{"formula": "tetragonal (P42/nmc) HfO2 with Tb on 12.5% of the cation sites and compensating vacancies on 3.12% of the O sites", "case": "stress-free, one quasi-random Hf28Tb4O62 cell", "xc": "LDA", "remark": "the same calculation in r2SCAN+rVV10 missed its lab check; the tetragonal cell is distorted, and is tetragonal only on average; the cell is held, and may deform if free", "mean static relative permittivity at constant strain": 32.3, "ε_min^S (static, smallest principal value)": 29.3, "intermediate principal clamped static permittivity ε^S": 31.0, "highest principal component of the static clamped-strain permittivity": 36.5}
{"formula": "polar orthorhombic (Pca21) Hf0.5Zr0.5O2", "case": "(001) film at -2% biaxial strain, one quasi-random Hf16Zr16O64 cell", "xc": "r²SCAN", "remark": "not checked against measurements", "mean static relative permittivity at constant strain": 21.9, "εzz^S (static, z along the film normal)": 23.4, "⟨ε∞⟩": 4.89, "εaa(0) at fixed strain, a being the long axis": 19.2, "static dielectric tensor component ε22 at constant strain": 23.0, "clamped static relative permittivity along the polar axis c": 23.4}
{"formula": "perovskite SrHfO3 with 2 Y for Hf and 1 O vacancy in 8 formula units", "case": "lowest arrangement found, stress-free, space group Pm, pseudocubic axes a ≤ b ≤ c, single domain at 0 K and fixed strain", "xc": "r2SCAN+rVV10 with PBEsol's Born charges and ε∞", "remark": "this method missed its lab check", "average total (electronic + ionic) dielectric constant": 26.8, "static dielectric tensor component εaa": 31.3, "b-axis static k value": 24.5, "c-axis static κ": 24.7}
{"formula": "CaTiO₃-based perovskite alloy with 1 Ta on the Ti sublattice and 1 N on the O sublattice per 8 formula units", "case": "most stable configuration found, fully relaxed, P1 symmetry, pseudocubic a ≤ b ≤ c, clamped single-domain values at 0 K", "xc": "GGA-PBEsol", "remark": "the same calculation in r2SCAN+rVV10 missed its lab check; functionals disagree on how polar it is; the cell is polar, so this may be a frozen ferroelectric's response; r2SCAN+rVV10 overestimates undoped CaTiO3's permittivity", "average total (electronic + ionic) dielectric constant": 221, "static dielectric tensor component εaa": 204, "b-axis static k value": 310, "c-axis static κ": 149}
{"formula": "Ge-doped m-ZrO₂ (P21/c, 6.25% of cation sites) with layer-by-layer dopant filling of adjacent cation planes normal to the polar phase's c axis", "case": "Zr₃₀Ge₂O₆₄ supercell, zero stress", "xc": "LDA", "mean static relative permittivity at constant strain": 19.4, "ε_min^S (static, smallest principal value)": 16.3, "intermediate principal clamped static permittivity ε^S": 19.9, "highest principal component of the static clamped-strain permittivity": 22.2}
{"formula": "tetragonal P42/nmc Hf₀.₅Zr₀.₅O₂ with Mn substituting 3.12% of the cation sites and charge-compensating vacancies on 1.56% of the O sites", "case": "fully relaxed, single Zr₁₆Hf₁₅MnO₆₃ SQS", "xc": "r2SCAN+rVV10", "remark": "this method missed its lab check", "mean static relative permittivity at constant strain": 60.4, "ε_min^S (static, smallest principal value)": 18.9, "intermediate principal clamped static permittivity ε^S": 71.8, "highest principal component of the static clamped-strain permittivity": 90.5}
{"formula": "monoclinic (P21/c) ZrO2 with Ti on 6.25% of the cation sites", "case": "clamped to the polar phase's (111) plane at 0% biaxial strain, in its own lowest orientation, one quasi-random Zr30Ti2O64 cell", "xc": "r2SCAN+rVV10", "remark": "not checked against measurements; the monoclinic phase is strongly distorted", "mean static relative permittivity at constant strain": 27.4, "clamped static ε⊥, with the long axis at approx. 55° and the twofold axis at approx. 55° to the film normal and the normal within its acute angle": 23.3, "⟨ε∞⟩": 4.95, "ε_min^S (static, smallest principal value)": 17.7, "intermediate principal clamped static permittivity ε^S": 26.2, "highest principal component of the static clamped-strain permittivity": 38.5}
{"formula": "P21/c ZrO₂", "case": "in-plane lattice fixed to the polar phase's (001) plane at 0% biaxial strain, most stable orientation of this phase", "xc": "r²SCAN", "remark": "not checked against measurements", "mean static relative permittivity at constant strain": 20.2, "static εzz at fixed strain, z along the film normal, the long axis along z and the twofold axis normal to z": 16.8, "⟨ε∞⟩": 4.89, "ε_min^S (static, smallest principal value)": 16.5, "intermediate principal clamped static permittivity ε^S": 21.8, "highest principal component of the static clamped-strain permittivity": 22.4}
{"formula": "polar orthorhombic (Pca21) ZrO2 with Sb on 18.8% of the cation sites and compensating vacancies on 4.69% of the O sites", "case": "stress-free, one quasi-random Zr26Sb6O61 cell", "xc": "GGA-PBEsol", "mean static relative permittivity at constant strain": 28.5, "εaa(0) at fixed strain, a being the long axis": 25.1, "static dielectric tensor component ε22 at constant strain": 30.2, "clamped static relative permittivity along the polar axis c": 30.1}
{"formula": "polar o-Hf₀.₅Zr₀.₅O₂ with 12.5% of the cations replaced by Gd and 3.12% of the O sites left vacant as compensation", "case": "(001)-oriented film at 0% biaxial strain, single Hf₁₄Zr₁₄Gd₄O₆₂ special quasirandom structure", "xc": "LDA", "remark": "not checked against measurements", "mean static relative permittivity at constant strain": 24.2, "εzz^S (static, z along the film normal)": 27.1, "⟨ε∞⟩": 5.17, "εaa(0) at fixed strain, a being the long axis": 20.8, "static dielectric tensor component ε22 at constant strain": 24.8, "clamped static relative permittivity along the polar axis c": 27.1}
{"formula": "HfO₂ with the monoclinic P21/c structure, Sc acceptors on 6.25% of the cation sublattice, O-site vacancies (1.56%) providing charge compensation", "case": "coherent with the (001) plane of the polar phase at +2% biaxial strain, in its own most stable orientation, one SQS supercell (Hf₃₀Sc₂O₆₃)", "xc": "r²SCAN", "remark": "not checked against measurements", "mean static relative permittivity at constant strain": 17.5, "clamped static ε⊥ with the long axis and the twofold axis in-plane": 19.6, "⟨ε∞⟩": 4.50, "ε_min^S (static, smallest principal value)": 14.9, "intermediate principal clamped static permittivity ε^S": 17.8, "highest principal component of the static clamped-strain permittivity": 19.6}
{"formula": "TiO₂ (rutile phase, 8-f.u. supercell, 1 Ti replaced with Ge)", "case": "monodomain P1 film, (101) orientation, epitaxially clamped to MoO₂, axes of the rutile aristotype, constant-strain response at 0 K", "xc": "LDA", "remark": "the same calculation in r2SCAN+rVV10 missed its lab check; the cell is polar, so this may be a frozen ferroelectric's response; undoped rutile TiO2 comes out much too soft", "average total (electronic + ionic) dielectric constant": 136, "static εr perpendicular to the film surface": 106, "static dielectric tensor component εaa": 110, "b-axis static k value": 128, "c-axis static κ": 169}
{"formula": "polar orthorhombic (Pca21) ZrO2 with Al on 12.5% of the cation sites and Ta on 12.5% of the cation sites", "case": "stress-free, one quasi-random Zr24Al4Ta4O64 cell", "xc": "GGA-PBEsol", "mean static relative permittivity at constant strain": 27.3, "εaa(0) at fixed strain, a being the long axis": 20.8, "static dielectric tensor component ε22 at constant strain": 30.0, "clamped static relative permittivity along the polar axis c": 31.0}
{"formula": "polar orthorhombic (Pca21) Hf₀.₅Zr₀.₅O₂ with Sc on 3.12% of the cation sites and P on 3.12% of the cation sites", "case": "fully relaxed, single Hf₁₅Zr₁₅ScPO₆₄ SQS", "xc": "GGA-PBEsol", "mean static relative permittivity at constant strain": 24.5, "εaa(0) at fixed strain, a being the long axis": 21.3, "static dielectric tensor component ε22 at constant strain": 26.0, "clamped static relative permittivity along the polar axis c": 26.2}
{"formula": "tetragonal P42/nmc HfO₂ with Mg substituting 3.12% of the cation sites and charge-compensating vacancies on 1.56% of the O sites", "case": "coherent with the (111) plane of the polar phase at -2% biaxial strain, in its own most stable orientation, one SQS supercell (Hf₃₁MgO₆₃)", "xc": "r²SCAN", "remark": "the same calculation in r2SCAN+rVV10 missed its lab check; the tetragonal cell is distorted, and is tetragonal only on average; linear only in small fields", "mean static relative permittivity at constant strain": 38.3, "out-of-plane static permittivity at fixed strain, fourfold axis about 55° from the film normal": 34.9, "ε_min^S (static, smallest principal value)": 18.2, "intermediate principal clamped static permittivity ε^S": 41.9, "highest principal component of the static clamped-strain permittivity": 54.7}
{"formula": "TiO₂ (anatase, 8 f.u. cell, 5 Zr in place of Ti)", "case": "one SQS realization, zero-stress geometry, s.g. P2, axes in the parent anatase setting with a ≤ b, fixed-cell monodomain response at 0 K", "xc": "GGA-PBEsol", "remark": "the same calculation in r2SCAN+rVV10 missed its lab check", "average total (electronic + ionic) dielectric constant": 25.3, "static dielectric tensor component εaa": 28.5, "b-axis static k value": 28.5, "c-axis static κ": 19.0}
{"formula": "Ti-doped tetragonal HfO₂ (P42/nmc) with 6.25% of the cation sites substituted", "case": "coherent with the (001) plane of the polar phase at -1% biaxial strain, in its own most stable orientation, one SQS supercell (Hf₃₀Ti₂O₆₄)", "xc": "r²SCAN", "remark": "the same calculation in r2SCAN+rVV10 missed its lab check; the tetragonal cell is distorted, and is tetragonal only on average", "mean static relative permittivity at constant strain": 28.1, "strain-clamped static relative permittivity normal to the film, fourfold axis perpendicular to the film normal": 32.0, "ε_min^S (static, smallest principal value)": 18.9, "intermediate principal clamped static permittivity ε^S": 31.9, "highest principal component of the static clamped-strain permittivity": 33.3}
{"formula": "tetragonal P42/nmc ZrO₂ with Sb substituting 6.25% of the cation sites and charge-compensating vacancies on 1.56% of the O sites", "case": "fully relaxed, single Zr₃₀Sb₂O₆₃ SQS", "xc": "r2SCAN+rVV10", "remark": "this method missed its lab check; the tetragonal cell is distorted, and is tetragonal only on average", "mean static relative permittivity at constant strain": 38.8, "ε_min^S (static, smallest principal value)": 23.1, "intermediate principal clamped static permittivity ε^S": 44.5, "highest principal component of the static clamped-strain permittivity": 48.7}
{"formula": "m-phase HfO₂ (P21/c) with a silicon content of 6.25% of all cations", "case": "fully relaxed, single Hf₃₀Si₂O₆₄ SQS", "xc": "LDA", "mean static relative permittivity at constant strain": 17.3, "ε_min^S (static, smallest principal value)": 15.0, "intermediate principal clamped static permittivity ε^S": 17.6, "highest principal component of the static clamped-strain permittivity": 19.5}
{"formula": "polar orthorhombic HfO₂ (space group Pca2₁)", "case": "(111) film, εxx = εyy = 0%", "xc": "r2SCAN+rVV10", "remark": "not checked against measurements", "mean static relative permittivity at constant strain": 20.9, "εzz^S (static, z along the film normal)": 21.0, "⟨ε∞⟩": 4.73, "εaa(0) at fixed strain, a being the long axis": 18.7, "static dielectric tensor component ε22 at constant strain": 22.8, "clamped static relative permittivity along the polar axis c": 21.3}
{"formula": "polar orthorhombic (Pca21) ZrO2 with Ca on 3.12% of the cation sites and compensating vacancies on 1.56% of the O sites", "case": "(001) film at -2% biaxial strain, one quasi-random Zr31CaO63 cell", "xc": "r2SCAN+rVV10", "remark": "not checked against measurements", "mean static relative permittivity at constant strain": 23.6, "εzz^S (static, z along the film normal)": 27.1, "⟨ε∞⟩": 4.99, "εaa(0) at fixed strain, a being the long axis": 20.0, "static dielectric tensor component ε22 at constant strain": 23.7, "clamped static relative permittivity along the polar axis c": 27.1}
{"formula": "Si-doped tetragonal HfO₂ (P42/nmc) with 12.5% of the cation sites substituted", "case": "fully relaxed, single Hf₂₈Si₄O₆₄ SQS", "xc": "GGA-PBEsol", "remark": "the same calculation in r2SCAN+rVV10 missed its lab check; the tetragonal cell is distorted, and is tetragonal only on average; the cell is held, and may deform if free", "mean static relative permittivity at constant strain": 26.9, "ε_min^S (static, smallest principal value)": 17.8, "intermediate principal clamped static permittivity ε^S": 26.0, "highest principal component of the static clamped-strain permittivity": 37.0}
{"formula": "HfO₂ with the monoclinic P21/c structure, Y acceptors on 12.5% of the cation sublattice, O-site vacancies (3.12%) providing charge compensation", "case": "coherent with the (111) plane of the polar phase at +2% biaxial strain, in its own most stable orientation, one SQS supercell (Hf₂₈Y₄O₆₂)", "xc": "GGA-PBEsol", "remark": "not checked against measurements", "mean static relative permittivity at constant strain": 18.9, "static relative permittivity perpendicular to the film plane, strain held fixed, long axis inclined about 55° and twofold axis about 55° to the normal, the normal within the obtuse monoclinic angle": 19.3, "⟨ε∞⟩": 4.94, "ε_min^S (static, smallest principal value)": 16.2, "intermediate principal clamped static permittivity ε^S": 19.6, "highest principal component of the static clamped-strain permittivity": 20.8}
{"formula": "polar orthorhombic (Pca21) Hf0.5Zr0.5O2 with Y on 6.25% of the cation sites and compensating vacancies on 1.56% of the O sites", "case": "(001) film at -2% biaxial strain, one quasi-random Hf15Zr15Y2O63 cell", "xc": "GGA-PBEsol", "remark": "not checked against measurements", "mean static relative permittivity at constant strain": 22.8, "εzz^S (static, z along the film normal)": 25.1, "⟨ε∞⟩": 5.25, "εaa(0) at fixed strain, a being the long axis": 19.7, "static dielectric tensor component ε22 at constant strain": 23.6, "clamped static relative permittivity along the polar axis c": 25.1}